r²SCAN gives Al5C3N (P63mc) (-1% biaxial strain in the (0001) plane) a strain perpendicular to the (0001) plane of 0.315 %.